{"compound": "gaseous Rh(CO)(PH3)⁺", "system": "singlet, cation of: carbonyl(phosphine)rhodium", "method": "ωB97X-D3(BJ)", "remark": "a ground state's spin is unsure", "Rh Hirshfeld charge [e]": 0.45, "net Hirshfeld charge on coordinated CO [e]": 0.10, "net Hirshfeld charge of the phosphine fragment [e]": 0.46}
{"compound": "gaseous Rh(acac)(C4H6)⁻", "system": "doublet, anion of: (acetylacetonato)(butadiene)rhodium", "method": "ωB97X-D3(BJ)", "Rh Hirshfeld charge [e]": 0.24, "Hirshfeld charge of the acetylacetonate ligand [e]": -0.57, "Hirshfeld charge on the butadiene ligand [e]": -0.67, "Hirshfeld Nα − Nβ for the Rh atom": 0.70, "Hirshfeld spin population on the acetylacetonato ligand": 0.04, "Hirshfeld spin population on the butadiene ligand": 0.26}
{"compound": "gaseous Rh(OH)", "system": "name: hydroxorhodium", "method": "ωB97X-D3(BJ)", "Rh Hirshfeld charge [e]": 0.29, "Hirshfeld charge on the OH ligand [e]": -0.29, "Hirshfeld Nα − Nβ for the Rh atom": 1.80, "Hirshfeld spin population on the hydroxo ligand": 0.20}
{"compound": "gaseous Rh(EtCp)(cod)⁺", "system": "doublet, cation of: (1,5-cyclooctadiene)(ethylcyclopentadienyl)rhodium", "method": "ωB97X-D3(BJ)", "Rh Hirshfeld charge [e]": 0.41, "Hirshfeld fragment charge q(EtCp) [e]": 0.26, "Hirshfeld charge on the 1,5-cyclooctadiene ligand [e]": 0.32, "Hirshfeld Nα − Nβ for the Rh atom": 0.53, "Hirshfeld spin population on the ethylcyclopentadienyl ligand": 0.30, "Hirshfeld spin population on the 1,5-cyclooctadiene ligand": 0.18}
{"compound": "gaseous RhCp(cod)⁺", "system": "doublet, cation of: (1,5-cyclooctadiene)(cyclopentadienyl)rhodium", "method": "ωB97X-D3(BJ)", "Rh Hirshfeld charge [e]": 0.42, "total Hirshfeld charge of the cyclopentadienyl group [e]": 0.22, "Hirshfeld charge on the 1,5-cyclooctadiene ligand [e]": 0.35, "Hirshfeld Nα − Nβ for the Rh atom": 0.56, "Hirshfeld spin population of the cyclopentadienyl (Cp) group": 0.28, "Hirshfeld spin population on the 1,5-cyclooctadiene ligand": 0.16}
{"compound": "gaseous Rh(allyl)(CO)⁺", "system": "doublet, cation of: (allyl)(carbonyl)rhodium", "method": "ωB97X-D3(BJ)", "Rh Hirshfeld charge [e]": 0.58, "q_Hirshfeld(allyl) [e]": 0.29, "net Hirshfeld charge on coordinated CO [e]": 0.14, "Hirshfeld Nα − Nβ for the Rh atom": 1.00, "Hirshfeld spin population on the allyl ligand": -0.01, "carbonyl ligand Hirshfeld spin population": 0.01}
{"compound": "gaseous RhMe(CO)2⁺", "system": "doublet, cation of: dicarbonyl(methyl)rhodium", "method": "ωB97X-D3(BJ)", "Rh Hirshfeld charge [e]": 0.56, "methyl ligand charge (Hirshfeld) [e]": 0.06, "Hirshfeld charge per carbonyl ligand [e]": 0.19, "Hirshfeld Nα − Nβ for the Rh atom": 0.97, "Hirshfeld spin population on the methyl ligand": -0.01, "ρ_spin per CO ligand (Hirshfeld)": 0.01}
{"compound": "gaseous RhCp(CNMe)⁺", "system": "doublet, cation of: (cyclopentadienyl)(methyl isocyanide)rhodium", "method": "ωB97X-D3(BJ)", "Rh Hirshfeld charge [e]": 0.45, "total Hirshfeld charge of the cyclopentadienyl group [e]": 0.28, "Hirshfeld charge on the methyl isocyanide ligand [e]": 0.27, "Hirshfeld Nα − Nβ for the Rh atom": 0.68, "Hirshfeld spin population of the cyclopentadienyl (Cp) group": 0.27, "Hirshfeld spin population on the methyl isocyanide ligand": 0.05}
{"compound": "gaseous RhOBr2⁻", "system": "triplet, anion of: dibromooxorhodium", "method": "ωB97X-D3(BJ)", "Rh Hirshfeld charge [e]": 0.25, "O Hirshfeld charge [e]": -0.34, "per-atom Br Hirshfeld charge [e]": -0.45, "Hirshfeld Nα − Nβ for the Rh atom": 1.14, "Hirshfeld Nα − Nβ for the O atom": 0.74, "Hirshfeld ρs per Br atom": 0.06}
{"compound": "gaseous RhCp(NMe3)⁻", "system": "doublet, anion of: (cyclopentadienyl)(trimethylamine)rhodium", "method": "ωB97X-D3(BJ)", "remark": "a ground state's spin is unsure; the ion is at best metastable", "Rh Hirshfeld charge [e]": -0.12, "total Hirshfeld charge of the cyclopentadienyl group [e]": -0.82, "Hirshfeld charge on the trimethylamine ligand [e]": -0.06, "Hirshfeld Nα − Nβ for the Rh atom": 0.95, "Hirshfeld spin population of the cyclopentadienyl (Cp) group": 0.06, "Hirshfeld spin population on the trimethylamine ligand": -0.01}
{"compound": "gaseous RhF2", "system": "name: rhodium difluoride", "method": "ωB97X-D3(BJ)", "Rh Hirshfeld charge [e]": 0.62, "per-atom F Hirshfeld charge [e]": -0.31, "Hirshfeld Nα − Nβ for the Rh atom": 2.50, "Hirshfeld ρs per F atom": 0.25}
{"compound": "gaseous Rh(CO)(NH3)⁻", "system": "singlet, anion of: ammine(carbonyl)rhodium", "method": "ωB97X-D3(BJ)", "Rh Hirshfeld charge [e]": -0.55, "net Hirshfeld charge on coordinated CO [e]": -0.49, "net Hirshfeld charge on coordinated NH₃ [e]": 0.04}